Calculations on MoNb2HfN4 in P2/m with GGA-PBEsol yield a D_calc of 10.07 g/cm^3, a mean distance to the closest neighbouring atom of 2.204 Å, a cell parameter a of 5.037 Å, a length of lattice vector b of 2.925 Å, a c of 5.777 Å and a β (conventional cell) of 90.08 degrees.